- orthorhombic TiTaW<sub>2</sub> intermetallic (#44): EAM (force field) (remark: without LO-TO splitting) top optical phonon 280 cm⁻¹
- hexagonal WRh<sub>5</sub> intermetallic (#189): PBEsol (remark: without LO-TO splitting) top optical phonon 254 cm⁻¹